hybrid DFT (HSE06) run on MgO in Fm-3m, No. 225, migration of the palladium interstitial, path: the lowest for long-range travel, charge +2 (remark: not checked against measurements) finished: lowest principal component of the activation elastic dipole tensor, transition state minus the orientation average of the ground state (positive if the crystal expands) = -9.3 eV, middle eigenvalue of ΔP = P_saddle − ⟨P_ground state⟩, with ⟨ ⟩ the average over orientations (positive for lattice expansion) = -0.5 eV, ΔP_max, largest principal elastic dipole of the transition state after subtracting the orientation-averaged ground-state dipole (positive for dilatation of the crystal) = 3.3 eV
hybrid DFT (HSE06) run on hafnon (HfO4Si), migration of the antimony interstitial, path: the lowest for long-range travel along one line, charge -1 (remark: a rival form or path lies close; not checked against measurements) finished: lowest principal component of the activation elastic dipole tensor, transition state minus the orientation average of the ground state (positive if the crystal expands) = -10.7 eV, middle eigenvalue of ΔP = P_saddle − ⟨P_ground state⟩, with ⟨ ⟩ the average over orientations (positive for lattice expansion) = 0.7 eV, ΔP_max, largest principal elastic dipole of the transition state after subtracting the orientation-averaged ground-state dipole (positive for dilatation of the crystal) = 7.9 eV
DFT (r2SCAN) run on alpha-quartz GeO2, migration of the cobalt interstitial, path: the lowest for long-range travel along one line, charge +2 (remark: a rival form or path lies close; the supercell may bias an open shell's anisotropy; not checked against measurements) finished: lowest principal component of the activation elastic dipole tensor, transition state minus the orientation average of the ground state (positive if the crystal expands) = -3.3 eV, middle eigenvalue of ΔP = P_saddle − ⟨P_ground state⟩, with ⟨ ⟩ the average over orientations (positive for lattice expansion) = -3.1 eV, ΔP_max, largest principal elastic dipole of the transition state after subtracting the orientation-averaged ground-state dipole (positive for dilatation of the crystal) = 3.6 eV